We ran r2SCAN on SrSnB2S6 (R-3) and found that its electronic permittivity is 5.77, its ionic permittivity is 8.49, its refractive index is 2.40, its birefringence is 0.566, its reflectance below the gap is 0.170 and its electronic polarisability is 33.2 Å³ per formula unit.